At the DFT-PBEsol level, Mg6SeTe5 in C2/m shows a V/N of 24.8 A^3/atom.

According to DFT (r2SCAN), FeGe2Ti2 in P4/mbm (remark: doubtful) has a V/N of 15.1 A^3/atom.

At the vdW-DF-C09 level, CoNiZr2 in Amm2 (-1% uniaxial strain along [001]) shows a calculated electronic band gap of 0.00 eV.

According to hybrid DFT (HSE06), magnesium metasilicate post-perovskite in Cmcm (+1.2% uniaxial strain along [100]) has a maximum first-shell Si–neighbour separation r_max of 1.811 Å and a mean transverse strain ε_trans of -0.125 %.

At the TASK level, As4B3In4P3 in R3m (at 4.5 GPa) shows a density of states within about 0.4 eV of the Fermi energy of 0.039 states/eV per atom.

According to DD-r2SCANH, alpha-tetrafluoromethane in C2/c has a calculated electronic band gap of 17.26 eV.

According to DFT (r2SCAN), Ni4In3Sn2Sb in P3m1 has a density of states within about 0.2 eV of the Fermi energy of 0.364 states/eV per atom.

According to DFT-PBEsol, langasite-type Ga5La3O14Sn (-1% biaxial strain in the (0001) plane) has a m_e* of 0.40 mₑ.